Computed values

Q: What does r²SCAN give for a Zn atom (bonded to 5 O at 1.96 to 2.40 Å) in amorphous InGaZnO₄ generated with a cooling rate of 3 K/ps (defect-free, melt-quenched sample 2) (remark: such values missed their lab check; a learned potential made the glass)?
A: The quadrupole coupling C_Q of ⁶⁷Zn is -27.1 MHz and the field-gradient asymmetry η is 0.58.

Q: What does LAK on r²SCAN geometries give for a Zn atom (bonded to 4 O; 3.00 Å from the defect) at interstitial H (charge -1; as a hydroxyl; nearest metals Zn at 2.5 Å, Zn at 2.5 Å, Zn at 2.6 Å, Zn at 2.8 Å and Zn at 3.0 Å) in a-In–Ga–Zn–O with cation ratio In:Ga:Zn = 1:3:6 (remark: such values missed their lab check; a learned potential made the glass; it may ionize in a larger cell; metals trap two of the electrons, and in HSE06 such forms are almost never as stable as charge +1)?
A: The quadrupole coupling C_Q of ⁶⁷Zn is -16.9 MHz.

Task: estimate the HSE06 on r²SCAN geometries result for a Zn atom (bonded to 4 O; 3.51 Å from the defect) at an O vacancy (charge 0; the missing O was bonded to 2 In and 2 Zn; nearest metals Zn at 1.7 Å, In at 1.8 Å, In at 2.1 Å, Zn at 2.9 Å and Zn at 3.5 Å) in In-Zn-O in the amorphous phase (In:Zn at. ratio 1:2) (remark: such values missed their lab check; a learned potential made the glass; it may ionize in a larger cell).
Answer: quadrupole coupling C_Q of ⁶⁷Zn -13.1 MHz

Task: estimate the r²SCAN result for a Zn atom (bonded to 4 O; 3.46 Å from the defect) at an O vacancy holding one H (charge +1; as H on metal; the missing O was bonded to 2 In and 2 Zn; nearest metals Zn at 1.9 Å, In at 2.1 Å, In at 2.9 Å, Zn at 3.1 Å and Ga at 3.1 Å) in a-In–Ga–Zn–O with cation ratio In:Ga:Zn = 3:1:2 (remark: such values missed their lab check; a learned potential made the glass).
Answer: quadrupole coupling C_Q of ⁶⁷Zn -10.6 MHz and field-gradient asymmetry η 0.54

Task: estimate the LAK on r²SCAN geometries result for a Zn atom (bonded to 4 O; 3.60 Å from the defect) at an O vacancy holding one H (charge +1; as H on metal; the missing O was bonded to 3 In; nearest metals In at 2.1 Å, In at 2.2 Å, In at 2.9 Å, In at 3.5 Å and Zn at 3.6 Å) in In-Zn-O in the amorphous phase (In:Zn at. ratio 1:5) (remark: such values missed their lab check; a learned potential made the glass).
Answer: quadrupole coupling C_Q of ⁶⁷Zn -16.5 MHz

Task: estimate the LAK on r²SCAN geometries result for a Zn atom (bonded to 4 O; 2.27 Å from the defect) at interstitial H (charge -1; as H on metal; nearest metals Zn at 1.7 Å, In at 1.9 Å, Zn at 2.3 Å, Zn at 2.9 Å and Ga at 3.1 Å) in amorphous In-Ga-Zn oxide (In:Ga:Zn = 1:1:2) (remark: such values missed their lab check; a learned potential made the glass; usually not the lowest form at this charge; includes a lasting rearrangement of the glass).
Answer: quadrupole coupling C_Q of ⁶⁷Zn -28.6 MHz

Task: estimate the LAK on r²SCAN geometries result for a Zn atom (bonded to 4 O; 2.43 Å from the defect) at an O vacancy (charge +2; the missing O was bonded to 1 In and 3 Zn; nearest metals Zn at 2.4 Å, Zn at 2.4 Å, Zn at 2.4 Å, In at 2.6 Å and Zn at 3.1 Å) in a-In–Ga–Zn–O with cation ratio In:Ga:Zn = 1:1:4 (remark: such values missed their lab check; a learned potential made the glass; includes a lasting rearrangement of the glass).
Answer: quadrupole coupling C_Q of ⁶⁷Zn 18.4 MHz

Q: What does r²SCAN give for a Zn atom (bonded to 5 O at 1.99 to 2.28 Å) in a-In–Ga–Zn–O with cation ratio In:Ga:Zn = 1:3:2 (defect-free, melt-quenched sample 1) (remark: such values missed their lab check; a learned potential made the glass; the sign means little, as η is near 1)?
A: The quadrupole coupling C_Q of ⁶⁷Zn is 18.4 MHz and the field-gradient asymmetry η is 0.93.

Task: estimate the r²SCAN result for a Zn atom (neighbours O at 1.95, 2.00 and 2.01 Å; H at 1.65 Å; nearest metal Zn at 3.02 Å; 1.65 Å from the defect) at an O vacancy holding one H (charge -1; as H on metal; the missing O was bonded to 1 In, 1 Ga and 2 Zn; nearest metals In at 1.8 Å, Zn at 2.0 Å, Zn at 2.3 Å, Ga at 2.7 Å and Ga at 3.5 Å) in amorphous In-Ga-Zn oxide (In:Ga:Zn = 2:1:1) (remark: such values missed their lab check; a learned potential made the glass; it may ionize in a larger cell; metals trap two of the electrons, and in HSE06 such forms are almost never as stable as charge +1).
Answer: quadrupole coupling C_Q of ⁶⁷Zn 19.6 MHz and field-gradient asymmetry η 0.67

Q: What does LAK on r²SCAN geometries give for a Zn atom (with a share of the trapped electrons; neighbours O at 1.95 and 1.96 Å; nearest metal In at 2.72 Å; 1.53 Å from the defect) at an O vacancy holding one H (charge -1; as H on metal; the missing O was bonded to 1 In and 3 Zn; nearest metals Zn at 1.5 Å, Zn at 2.0 Å, Zn at 2.1 Å, In at 2.1 Å and In at 3.5 Å) in In-Zn-O in the amorphous phase (In:Zn at. ratio 1:3) (remark: such values missed their lab check; a learned potential made the glass; it may ionize in a larger cell; metals trap two of the electrons, and in HSE06 such forms are almost never as stable as charge +1)?
A: The quadrupole coupling C_Q of ⁶⁷Zn is 42.4 MHz and the field-gradient asymmetry η is 0.26.

Task: estimate the LAK on r²SCAN geometries result for a Zn atom (bonded to 4 O at 1.94 to 2.04 Å) in a-In–Ga–Zn–O with cation ratio In:Ga:Zn = 5:1:3 (defect-free, melt-quenched sample 2) (remark: such values missed their lab check; a learned potential made the glass).
Answer: quadrupole coupling C_Q of ⁶⁷Zn 18.2 MHz

Q: What does HSE06 on r²SCAN geometries give for a Zn atom (bonded to 5 O at 1.93 to 2.27 Å) in In-Zn-O in the amorphous phase (In:Zn at. ratio 1:1) (defect-free, melt-quenched sample 3) (remark: such values missed their lab check; a learned potential made the glass)?
A: The quadrupole coupling C_Q of ⁶⁷Zn is -10.4 MHz.